First-principles data

Compound	Case	Functional	Remark	Infrared intensity (per cell, field normal to the surface) [km/mol]
(101)-oriented alpha-cristobalite SiO2 with 4.9 Q3 Si-OH surface sites per nm²	band of the skeletal bend at Mo bonded to three N and O (mixed with the skeletal bend at N bonded to two C and Mo; 2 modes per cell) at the reacting site before the step O-Mo(NMe2)3* → O-MoH(NMe2)2* + MeN=CH2 (earlier: Mo(NMe2)4 binds at O-H and loses NMe2 as HNMe2), 1.6 nm² surface cell	r2SCAN+rVV10	not checked against measurements; less sure, as it couples to atoms that were held	3.7